[r2SCAN meta-GGA] Hf₀.₂₅Zr₀.₇₅O₂ + 6.25 at.% Y (cation basis), orthorhombic Pbca, antipolar, with 1.56% of O sites empty to balance the dopant charge, stress-free, one quasi-random Zr23Hf7Y2O63 cell (remark: not checked against measurements): calculated band gap Eg (counting any defect levels) = 4.00 eV